Formula, Symmetry, System, Functional, Remark, Result
MgCdZn2Se4, I-42m, "vacancy on the cadmium sublattice (V_Cd), in the growth environment that most promotes this defect", r2SCAN+rVV10 with HSE06 band edges, further charges may be stable, formation energy with Fermi level at valence band top (charge +2) 1.54 eV; formation energy with Fermi level at valence band top (charge +1) 2.25 eV; formation energy with Fermi level at valence band top (charge 0) 2.42 eV; formation energy with Fermi level at valence band top (charge -1) 2.82 eV; formation energy with Fermi level at valence band top (charge -2) 4.09 eV
monoclinic ZrO2, P21/c, Ca on Zr's site next to Ca on Zr's site, HSE06, the host may rearrange around Ca_Zr–Ca_Zr(+1); a lower state of Ca_Zr–Ca_Zr(+1) may be missing; shallow levels aren't counted, highest stable charge 1 e
LaInF6, Fm-3m, "(1 0 0) surface, outermost layer F, subsurface LaInF4", r2SCAN, -, filled surface states above valence top 1.26 eV; empty surface states below conduction bottom 0.45 eV; tensile surface stress averaged over directions 0.0 N/m
MnFe4Si3, Amm2, "(1 0 0) surface, outermost layer a half layer of Fe, subsurface Mn2FeSi3", r2SCAN, -, work function 3.87 eV
GeSiS3, P21/c, "(110) surface, ending in Ge over 2 S", r2SCAN+rVV10, -, calculated gap at face 2.03 eV
β-Ga2O3, C2/m, silicon-nitrogen pair (Si_Ga–N_O), PBE0, the host may rearrange around N_O–Si_Ga(+6); N_O–Si_Ga(+6) may not be converged; N_O–Si_Ga(+5) is lower with its parts further apart; N_O–Si_Ga(+5) has rearranged away from the named sites; the host may rearrange around N_O–Si_Ga(+5); N_O–Si_Ga(+5) may not be converged, transition level above valence band (+6/+5) 0.89 eV
zircon-type HfSiO4, -, hydrogen-vacancy pair (H_i–V_O), HSE06, -, binding energy (positive if they attract) (Fermi level at the valence band's top) -0.15 eV; binding energy (positive if they attract) (between neutral defects) 2.20 eV
BaVOF4, Fdd2, "(1 0 0) surface, outermost layer OF (out of OF3), subsurface 2 F (out of OF3) and Ba2V2F2", r2SCAN+U, -, filled surface states above valence top 0.55 eV; tensile surface stress averaged over directions 0.7 N/m